Calculated properties

| Compound | Symmetry | Case | Method | Remark | Result |
|---|---|---|---|---|---|
| barium zirconium trisulfide (BaZrS3) | No. 194 | in the unit cell of BaZrSe3 | DFT (PBE) | - | effective mass of electrons 0.28 mₑ |
| CoFe | No. 8 | uniaxial strain ∥ [100]: +1.6% | MACE-MPA-0 (machine-learned potential) | - | energy relative to the unstrained structure 1.452 meV/atom; stress along the uniaxial loading direction (positive for tension) 2.498 GPa |
| Sn3CdO4 | No. 99 | - | r2SCAN+rVV10 | - | calculated band gap 0.24 eV |
| HfTi2Ni2Si3 | No. 6 | - | LAK | - | atomic volume 14.9 Å3/atom |
| HfSSe | P3m1 | +1.5% shear strain between [1-100] and [11-20] | PBE+D3(BJ) | without LO-TO splitting | maximum zone-center phonon frequency (no LO-TO splitting) 305 cm⁻¹ |
| In2Y3Al3N8 | No. 6 | - | PET-OMat-S (machine-learned potential) | - | modulus of rigidity (Hill average) 53.09 GPa; Hill Young's modulus EH 140.1 GPa; polycrystalline Poisson's ratio ν (Hill average) 0.320; polycrystalline longitudinal sound velocity 6.341 km s⁻¹; polycrystalline shear wave velocity 3.264 km s⁻¹; Debye characteristic temperature from elastic data 447.8 K |
| LaYAl2O6 | No. 225 | - | SevenNet-l3i5 (machine-learned potential) | - | compression modulus 199 GPa |
| MgSi3 | No. 187 | - | RPBE | doubtful | average electron speed at the Fermi level 11.46 10⁵ m/s |
| CSi2 | No. 12 | - | DFT (PBE) | - | mean distance between the carbon site and the 4 closest atoms 1.856 Å |
| Ni3Fe | R-3m | - | DFT (PBEsol) | - | a 2.461 Å; length of lattice vector c 24.18 Å; ρ 9.111 g/cc; average nearest-neighbor distance 2.461 Å; shortest bond length from Fe to its first coordination sphere 2.461 Å; maximum distance from Fe to its first-shell neighbors 2.464 Å |
| mullite-type Bi2Al4O9 | - | - | LAK | - | directional harmonic mean hole mass ⟨1/mh*⟩⁻¹ 1.824 mₑ |
| Li2HgBi | No. 216 | in the unit cell of Li2AuBi | DFT (PBEsol) | - | average DOS within approximately ±0.2 eV of the Fermi level 0.530 states/eV per atom; average electron speed at the Fermi level 5.572 10⁵ m/s |
| ordered PbSe0.5Te0.5 | No. 166 | under 2 GPa pressure | DFT (PBEsol) | - | a 4.376 Å; length of lattice vector c 21.40 Å; ρ 8.715 g/cc; average nearest-neighbor distance 3.060 Å; shortest bond length from Pb to its first coordination sphere 3.025 Å; maximum distance from Pb to its first-shell neighbors 3.163 Å |
| GaAlO3 | No. 155 | (0001)-plane biaxial strain: +1% | DFT (PBEsol) | without LO-TO splitting | maximum zone-center phonon frequency (no LO-TO splitting) 686 cm⁻¹ |
| WAsBr | - | sheet | DFT (PBEsol) | doubtful | average DOS within approximately ±0.2 eV of the Fermi level 0.223 states/eV per atom |
| PtCu | P4/mmm | at 9 GPa | MEAM (force field) | without LO-TO splitting | maximum zone-center phonon frequency (no LO-TO splitting) 216 cm⁻¹ |